formula; space group; case; functional; remark; result
Ge5P8Si; Pm, No. 6; -; AM05; -; volume 22.6 Å³/atom
Cd6Se5Te; Cm; -0.8% biaxial strain in the (100) plane; LDA; -; volume 28.1 Å³/atom
Cl2CuLi; P4/mmm, No. 123; -; optB88-vdW; -; hole mass (harmonic mean over directions) 0.892 m_e
YCoO3; R3c; -; revPBE; doubtful: it includes the strain energy of another functional's geometry; formation energy -2.15 eV/atom
As2MgO8Si; Amm2, No. 38; +1% [010] uniaxial strain; r²SCAN; -; "energy relative to the unstrained cell 0.870 meV/atom; uniaxial stress, positive in tension 2.780 GPa"
tetragonal LaC2; I4/mmm; -; PBEsol; -; lowest optical phonon at the zone centre (negative if imaginary) 289.0 cm⁻¹
Ba2O6ScTa; Pmm2, No. 25; -1.5% [100] uniaxial strain; PBEsol; -; volume 13.7 Å³/atom
Ba2NbO6Sc; P4/mmm, No. 123; -; MACE-MPA-0 (machine-learned potential); -; volume 14.6 Å³/atom